formula & system & functional & remark & result \\
\hline
OSG network (SiCOH) of composition Si27C18O45H54 with 1.5 silicon atoms per CH3 group & reaction Si-CH3 + NH3 → Si-NH2 + CH4 of one molecule with one Si-CH3 bond, at one 1.83 Å bond picked for a low product, with the attacked Si bonded to 3 O and 1 C, and the leaving C to 3 H and 1 Si at angles of 110°, 111° and 113° to the bond, before the molecule comes & r2SCAN+rVV10 & the glass is a bond-switching model & attacked-Si Bader charge 3.15 e; Bader charge of the leaving carbon -0.80 e \\
amorphous SiCN:H with a hydrogen content of 39 at.% (simulation cell Si36N22C28H54) & reaction Si-C + H2 → Si-H + H-C of one molecule with one Si-C bond, at one 1.89 Å bond picked as typical, with the attacked Si bonded to 1 N and 3 C, and the leaving C to 4 Si at angles of 89°, 104° and 132° to the bond, with the molecule beside it, before it reacts & r2SCAN+rVV10 & the glass is a bond-switching model & attacked-Si Bader charge 2.77 e; Bader charge of the leaving carbon -2.76 e; Bader effective charge of the attacking H atom from the molecule 0.02 e; Bader charge q(H) of the transferred atom -0.03 e \\
a-SiC:H with 42 at.% H (modeled as Si40C44H60) & reaction Si-Si + HCl → Si-Cl + H-Si of one molecule with one Si-Si bond, at one 2.39 Å bond picked as typical, with the attacked Si bonded to 2 C and 2 Si, and the leaving Si to 1 H, 2 C and 1 Si at angles of 98°, 116° and 116° to the bond, at the transition state & r2SCAN+rVV10 & the glass is a bond-switching model & attacked-Si Bader charge 1.58 e; Bader charge of the leaving silicon 2.24 e; net atomic charge of the molecule's Cl from Bader analysis -0.54 e; Bader charge q(H) of the transferred atom -0.20 e \\